Calculated properties

Q: What does vdW-DF-cx give for Ag2SnHfO4 (space group Cm)?
A: The formation energy per atom is -1.68 eV per atom.